Within PBEsol, InScO2Se (P2/m) is found to have a mean bond length between the O site and its 3 nearest neighbours of 2.098 angstrom.
Within PBE+D3(BJ), ordered Sn0.75Ge0.25O2 (P2/m) is found to have a mean bond length between the O site and its 3 nearest neighbours of 2.076 angstrom.